Within r2SCAN with HSE06 band edges, the indium phosphide (100)/gold interface (remark: this method failed a lab check: a barrier's change between two contacts on one III–V crystal; this method failed a lab check: a barrier's change between two nitrides or other such compounds on Si or Ge) is found to have an n-type Schottky barrier height of 0.410 eV and a p-type Schottky barrier height of 0.926 eV. Experimentally, Au on InP has a Schottky barrier for electrons of 0.52 eV (300 K, n-type, highest reported value) and a Schottky barrier for holes of 0.77 eV (Fermi level above valence maximum at interface, from Schottky barrier data).
Within r2SCAN with HSE06 band edges, BaSi on Ge(111) is found to have an n-type Schottky barrier height of 0.617 eV and a p-type Schottky barrier height of 0.0358 eV.
Within r2SCAN+rVV10 with HSE06 band edges, the PrMg(111) (Pm-3m)/SiC2N4(111) (Pn-3m) interface (remark: this method failed a lab check: a barrier's change between two metals on one substrate; 4f levels left out) is found to have an n-type Schottky barrier height of 1.71 eV and a p-type Schottky barrier height of 3.86 eV.
Within r2SCAN+rVV10 with HSE06 band edges, Fm-3m Ag(110) on Pnma ScAlO3(001), fit 4 (remark: this method failed a lab check: a barrier's change between two metals on one substrate) is found to have an n-type Schottky barrier height of 2.96 eV and a p-type Schottky barrier height of 3.58 eV.
the titanium disilicide (111) (Fddd)/barium oxide (100) (Fm-3m) interface was studied in r2SCAN+rVV10 with HSE06 band edges (remark: this method failed a lab check: a barrier's change between two metals on one substrate), where its n-type Schottky barrier height equals 0.448 eV and its p-type Schottky barrier height equals 2.78 eV.
the carbon(0001) (P63/mmc)/bismuth tetratitanate (100) (C2/c) interface was studied in r2SCAN+rVV10 with HSE06 band edges (remark: this method failed a lab check: a barrier's change between two metals on one substrate), where its n-type Schottky barrier height equals 1.20 eV and its p-type Schottky barrier height equals 2.36 eV.
the titanium nitride (100) (Fm-3m)/potassium tetrachloroplatinate (001) (P4/mmm) interface was studied in r2SCAN+rVV10 with HSE06 band edges (remark: this method failed a lab check: a barrier's change between two metals on one substrate), where its n-type Schottky barrier height equals 0.470 eV and its p-type Schottky barrier height equals 2.60 eV.
Within r2SCAN+rVV10 with HSE06 band edges, the lithium(100) (Im-3m)/RuGe(100) (P213) interface (remark: this method failed a lab check: a barrier's change between two metals on one substrate) is found to have an n-type Schottky barrier height of 0.325 eV and a p-type Schottky barrier height of 0.225 eV.
Within r2SCAN+rVV10 with HSE06 band edges, the molybdenum(111) (Im-3m)/Ca3Ti2O7(100) (Cmc21) interface (remark: this method failed a lab check: a barrier's change between two metals on one substrate) is found to have an n-type Schottky barrier height of 0.271 eV and a p-type Schottky barrier height of 3.76 eV.
P63/mmc Hf(0001) on P63/m Si3N4(10-10), fit 2 was studied in r2SCAN+rVV10 with HSE06 band edges (remark: this method failed a lab check: a barrier's change between two metals on one substrate), where its n-type Schottky barrier height equals 2.93 eV and its p-type Schottky barrier height equals 2.86 eV.
Within r2SCAN+rVV10 with HSE06 band edges, the NbRu(101) (P4/mmm)/ErAuSn(100) (F-43m) interface (remark: this method failed a lab check: a barrier's change between two metals on one substrate; 4f levels left out) is found to have an n-type Schottky barrier height of 0.181 eV and a p-type Schottky barrier height of -0.155 eV.
the calcium carbonate (10−14)–palladium(001) interface was studied in r2SCAN+rVV10 with HSE06 band edges, where its n-type Schottky barrier height equals 4.15 eV.
the rhenium(0001) (P63/mmc)/lanthanum ferrite (110) (Pnma) interface was studied in r2SCAN+rVV10 with HSE06 band edges (remark: this method failed a lab check: a barrier's change between two metals on one substrate), where its n-type Schottky barrier height equals 1.59 eV and its p-type Schottky barrier height equals 2.06 eV.
Within r2SCAN+rVV10 with HSE06 band edges, the lanthanum aluminate (11−20)–titanium nitride (001) interface is found to have an n-type Schottky barrier height of 0.713 eV.
the YCu5(0001) (P6/mmm)/calcium fluoride (111) (Fm-3m) interface was studied in r2SCAN+rVV10 with HSE06 band edges (remark: this method failed a lab check: a barrier's change between two metals on one substrate), where its n-type Schottky barrier height equals 3.45 eV and its p-type Schottky barrier height equals 6.04 eV.
the ZrO2-ended barium zirconate (001)–silver(001) interface was studied in r2SCAN+rVV10 with HSE06 band edges, where its n-type Schottky barrier height equals 1.77 eV.
Within r2SCAN+rVV10 with HSE06 band edges, Fm-3m Pb(100) on C2/m AlNbO4(20-1), fit 2 (remark: this method failed a lab check: a barrier's change between two metals on one substrate) is found to have an n-type Schottky barrier height of 2.29 eV and a p-type Schottky barrier height of 2.83 eV.
Within r2SCAN+rVV10 with HSE06 band edges, Os(0001) on BaO-ended BaTiO3(001) (cubic perovskite structure) is found to have an n-type Schottky barrier height of 2.50 eV.
Within r2SCAN+rVV10 with HSE06 band edges, the palladium(110) (Fm-3m)/yttrium scandate (100) (Pnma) interface (remark: this method failed a lab check: a barrier's change between two metals on one substrate) is found to have an n-type Schottky barrier height of 3.26 eV and a p-type Schottky barrier height of 3.05 eV.
Pnma Cr3C(010) on Cmcm SnSe(010) was studied in r2SCAN+rVV10 with HSE06 band edges (remark: this method failed a lab check: a barrier's change between two metals on one substrate), where its n-type Schottky barrier height equals -0.216 eV and its p-type Schottky barrier height equals 0.706 eV.
Within r2SCAN+rVV10 with HSE06 band edges, the platinum(100) (Fm-3m)/aluminum fluoride (11-20) (R-3c) interface, coincidence cell 3 (remark: this method failed a lab check: a barrier's change between two metals on one substrate) is found to have an n-type Schottky barrier height of 2.58 eV and a p-type Schottky barrier height of 8.16 eV.
the pentaniobium trisilicide (110) (I4/mcm)/dicalcium aluminate (010) (Ima2) interface was studied in r2SCAN+rVV10 with HSE06 band edges (remark: this method failed a lab check: a barrier's change between two metals on one substrate), where its n-type Schottky barrier height equals 1.40 eV and its p-type Schottky barrier height equals 3.89 eV.
the cadmium(0001)–1L zirconium triselenide interface was studied in r2SCAN+rVV10 with HSE06 band edges (remark: the sheet didn't stay whole; this method failed a lab check: a barrier's change between two contacts, against spectra), where its n-type Schottky barrier height equals 0.666 eV and its p-type Schottky barrier height equals 0.558 eV.
Within r2SCAN with HSE06 band edges, the germanium(110)/titanium interface is found to have an n-type Schottky barrier height of 0.526 eV and a p-type Schottky barrier height of 0.126 eV. In experiments on Ti on Ge, the Schottky barrier for electrons is 0.56 eV (n-type).
Within r2SCAN+rVV10 with HSE06 band edges, the molybdenum(100) (Im-3m)/Sr4As2O(001) (I4/mmm) interface (remark: this method failed a lab check: a barrier's change between two metals on one substrate) is found to have an n-type Schottky barrier height of 0.0734 eV and a p-type Schottky barrier height of 1.67 eV.
Ir(111) on LaOBr(001) (matlockite structure) was studied in r2SCAN+rVV10 with HSE06 band edges, where its n-type Schottky barrier height equals 2.29 eV.
Within r2SCAN+rVV10 with HSE06 band edges, Cmcm NiB(110) on Fm-3m BaO(100) (remark: this method failed a lab check: a barrier's change between two metals on one substrate) is found to have an n-type Schottky barrier height of 1.10 eV and a p-type Schottky barrier height of 2.13 eV.
Within r2SCAN+rVV10 with HSE06 band edges, the lithium fluoride (001)–niobium(110) interface is found to have an n-type Schottky barrier height of 4.98 eV.
Within r2SCAN with hybrid band edges, amorphous Al0.9Er0.1O1.5 on GaN (remark: a learned potential made the glass; this method failed a lab check: barrier for electrons; 4f levels left out) is found to have an electron barrier height of 2.54 eV.
Within r2SCAN+rVV10 with HSE06 band edges, Au(111) on HfO2(210) (polar orthorhombic hafnia structure) is found to have an n-type Schottky barrier height of 3.37 eV. Experimentally, Au on HfO2 has a Schottky barrier for electrons of 3.7 eV (film, internal photoemission).
Within r2SCAN with HSE06 band edges, the silicon(100)/BaGe6 interface is found to have an n-type Schottky barrier height of 0.588 eV and a p-type Schottky barrier height of 0.531 eV.
the nickel monosilicide (011) (Pnma)/silver gallium sulfide (101) (I-42d) interface was studied in r2SCAN+rVV10 with HSE06 band edges (remark: this method failed a lab check: a barrier's change between two metals on one substrate), where its n-type Schottky barrier height equals 0.847 eV and its p-type Schottky barrier height equals 1.42 eV.